DFT results

## CrMoCl6 (space group Fdd2)
PBE results
largest site-resolved magnetic moment: 2.78 μB
magnetization: 0.34 T
energetic preference for ferromagnetism over the lowest-lying alternative ordering: 7 meV per magnetic atom

## LaYCu2Se4 (space group P3m1)
r2SCAN results
bulk modulus B0: 63 GPa

## Heusler MgNi2In (space group Fm-3m)
r2SCAN results
calculated density: 7.44 g/cm³
cohesive energy (E_coh): 3.54 eV/atom
electronic density of states at the Fermi level N(EF): 0.57 per eV per atom

## Hg3O2F2 (space group P-1)
r²SCAN+D4 results
calculated density: 9.48 g/cm³

## NaMnF5 (space group C2/c)
r²SCAN+U results
net spin moment: 0.00 μ_B/atom

## Hf7O8N4 (space group P1)
HSE06 results
calculated lowest direct bandgap: 4.64 eV

## P-gold monobromide
r2SCAN results
bulk modulus B0: 11 GPa

## Ti2CO (space group P4/mmm), treated as non-magnetic
PBE results
formation energy per atom: -1.68 eV/atom

## KPbBi (space group Pnma)
r²SCAN+rVV10 results
net spin moment: 0.00 μ_B/atom

## ZrAg2Cd (space group Fm-3m)
r2SCAN results
average volume per atom: 18.9 Å^3/atom

## CaMg4O5 (space group R-3m)
r2SCAN results
average volume per atom: 10.1 Å^3/atom

## KMnWBr6 (space group P2221)
r²SCAN+U+rVV10 results
calculated density: 4.37 g/cm³
energy above the lowest-energy combination of other phases: 50 meV/atom

## BiBeCl5 (space group P21/c)
r²SCAN+rVV10 results
calculated density: 3.88 g/cm³
energy above the lowest-energy combination of other phases: 37 meV/atom
cohesive energy (E_coh): 3.25 eV/atom

## GeSb2As2Te4 (space group P3m1)
vdW-DF3-opt2 results
calculated density: 6.36 g/cm³
energy above the lowest-energy combination of other phases: 43 meV/atom
electronic density of states at the Fermi level N(EF): 0.02 per eV per atom

## Na4HgPdF8 (space group Cmmm)
r2SCAN results
largest site-resolved magnetic moment: 1.36 μB
magnetization: 0.00 T
energetic preference for ferromagnetism over the lowest-lying alternative ordering: -17 meV per magnetic atom

## SrV2O4 (space group C2/m)
PBE results
largest site-resolved magnetic moment: 1.38 μB
magnetization: 0.00 T
energetic preference for ferromagnetism over the lowest-lying alternative ordering: -24 meV per magnetic atom

## PbGeF6 (space group R-3m)
r2SCAN results
calculated density: 3.34 g/cm³
energy above the lowest-energy combination of other phases: 197 meV/atom
cohesive energy (E_coh): 3.98 eV/atom

## Rb2KScF6 (space group I4/m)
HSE06 results
calculated E_gap: 8.82 eV

## Cs2CN2 (space group C2/m)
r2SCAN results
average volume per atom: 24.2 Å^3/atom

## Cs2KCdCl5 (space group Ima2)
r²SCAN+rVV10 results
formation energy per atom: -2.03 eV/atom

## MgV3O6 (space group P-1)
r²SCAN+D3 results
average volume per atom: 9.8 Å^3/atom

## KIn3S4 (space group I422)
HSE06 results
calculated E_gap: 2.38 eV

## Sr2ScO3Cl (space group P4/nmm)
r2SCAN results
calculated density: 4.29 g/cm³
energy above the lowest-energy combination of other phases: -27 meV/atom
cohesive energy (E_coh): 5.82 eV/atom

## Li2HgO2 (space group I4/mmm)
HSE06 results
average volume per atom: 14.2 Å^3/atom